r²SCAN-L run on Ba6BiB3S12 (P21/c) finished: heat of formation = -1.61 eV/atom
HSE06+D3 run on CdMoTeO6 (P-421m) (remark: D3 may have made this false) finished: heat of formation = -1.49 eV/atom
r²SCAN+rVV10 run on wolframite-type magnesium wolframate (#13) finished: heat of formation = -2.70 eV/atom [experiment: formation enthalpy = -1515.1 kJ/mol (298 K)]
optB88-vdW run on yellow indium monochloride finished: heat of formation = -1.05 eV/atom [experiment: formation enthalpy = -44.5 kcal/mol (298 K)]
MS2 run on Th3P4-type Nd3Te4 finished: heat of formation = -1.52 eV/atom
vdW-DF-cx run on chalcopyrite CGSe (#122) finished: heat of formation = -0.43 eV/atom [experiment: formation enthalpy = -316.6 kJ/mol]
B3LYP run on KNb3O8 (Cmcm) finished: heat of formation = -2.92 eV/atom
MACE-MPA-0 (a learned potential that was trained on PBE), at its own relaxed structure and not DFT's run on ZrCl4 (P2/c) finished: heat of formation = -1.78 eV/atom [experiment: formation enthalpy = -981.1 kJ/mol, or -2.034 eV/atom]
PBE0 run on C40 chromium disilicide finished: heat of formation = -0.07 eV/atom [experiment: formation enthalpy = -80 kJ/mol (298 K)]
vdW-DF3-opt2 run on stannite-type copper cobalt tin sulphide finished: heat of formation = -0.36 eV/atom
DFT-LDA run on rhombohedral praseodymium orthoaluminate finished: heat of formation = -3.64 eV/atom
r²SCAN+D3 run on TaPt3 (#11) finished: heat of formation = -0.78 eV/atom